{"formula": "GdRh4B", "sg": "P6/mmm", "xc": "DFT (r2SCAN)", "largest local moment [μ_B]": 7.07, "absolute DOS spin polarization at EF [%]": 4}
{"formula": "TiNb₂Zn", "sg": "P4₂/mmc, No. 131", "xc": "DFT (r2SCAN)", "E_form [eV/atom]": -0.06}
{"formula": "RbU₂O₆", "sg": "P4/nmm, No. 129", "case": "share: 10", "xc": "HSE06 with 10% exact exchange", "energy gap Eg from HSE06 with a mixing parameter of 10% [eV]": 1.05}
{"formula": "monoclinic scandium(III) oxide", "xc": "DFT (PBE)", "D_calc [g/cm3]": 4.06, "energy relative to competing phases [meV atom⁻¹]": 75, "atomisation energy per atom [eV/atom]": 6.99, "measured": "density = 4.163 g/cm³ (monoclinic); Sc2O3 (Ia-3): cohesive energy = 7.07 eV per atom (heats of formation)"}
{"formula": "Cs₂KAgCl₆", "sg": "Fm3̄m, No. 225", "xc": "DFT (r2SCAN)", "D_calc [g/cm3]": 3.22, "energy relative to competing phases [meV atom⁻¹]": 62, "atomisation energy per atom [eV/atom]": 2.82}
{"formula": "CsBaSb", "sg": "P4/nmm, No. 129", "xc": "r2SCAN+rVV10", "E_form [eV/atom]": -0.97}
{"formula": "MnHg", "sg": "P4/mmm, No. 123", "xc": "DFT (r2SCAN)", "shear modulus G [GPa]": 20, "tensile modulus [GPa]": 54}
{"formula": "RbBaAsO₄", "sg": "C2/m, No. 12", "xc": "hybrid DFT (HSE06)", "calculated electronic band gap [eV]": 5.80}
{"formula": "PtTe₂Br₆", "sg": "P1̄, No. 2", "xc": "rev-vdW-DF2", "remark": "the crystal is unstable", "reaction energy for loss of bromine as a solid [eV per Br atom]": 0.20}
{"formula": "Sr2CeZrO6", "sg": "P21/c", "case": "temperature: 2400", "xc": "PET-OMat corrected by r2SCAN+U, by heating in classical dynamics", "transition temperature Ttr for the first symmetry change of the mean structure (MD, DFT-corrected interatomic potential) [K]": 1125}
{"formula": "LiOsO3", "sg": "Pnma", "xc": "DFT (r2SCAN)", "largest local moment [μ_B]": 1.04, "saturation magnetic polarisation Js [T]": 0.00, "ferromagnetic stabilization energy relative to the lowest competing magnetic order [meV per magnetic atom]": -202}
{"formula": "Cs₄HgP₂", "sg": "R3̄m, No. 166", "xc": "DFT (PBE)", "net spin moment [Bohr magnetons per atom]": 0.00}